First-principles data

According to LDA, the neutral calcium self-interstitial in alpha-CaF2 (24-atom cell, F-rich) has a formation enthalpy of 16.8 eV.
According to PBE+D3(BJ), a neutral tin-site vacancy in ordered MgSn0.5Ge0.5O3 in #146 (40-atom cell, from the pure elements) (remark: doubtful: it includes the strain energy of another functional's geometry) has a formation enthalpy of 10.5 eV.
At the PBE level, a neutral cadmium-site vacancy (site 5 of 6) in Cd6S3SeTe2 in #156 (36-atom cell, from the pure elements) shows a formation enthalpy of 2.8 eV.
According to MACE-MPA-0+D3(BJ) (machine-learned potential), a neutral O interstitial in Sc3In2N5 in C2/m (30-atom cell, from the pure elements) has a formation enthalpy of 1.0 eV.
According to PBE+D3(BJ), neutral interstitial fluorine in O1-NiO2 (27-atom cell, Ni-rich) has a formation enthalpy of 1.8 eV.
At the r2SCAN level, a neutral boron-site vacancy (next to 2 B, 3 Fe and 4 Ni) in FeNiB2 in #31 (32-atom cell, from the pure elements) (remark: doubtful: it includes the strain energy of another functional's geometry) shows a formation enthalpy of 0.5 eV.
At the optB88-vdW level, a neutral germanium-site vacancy in ordered Sn0.125Si0.375Ge0.5 in #215 (32-atom cell, from the pure elements) (remark: doubtful: it includes the strain energy of another functional's geometry) shows a formation enthalpy of 1.6 eV.
According to r2SCAN, a neutral molybdenum-site vacancy (site 1 of 4) in ordered MoS1.75Se0.25 in #156 (48-atom cell, from the pure elements) (remark: doubtful: it includes the strain energy of another functional's geometry) has a formation enthalpy of 7.0 eV.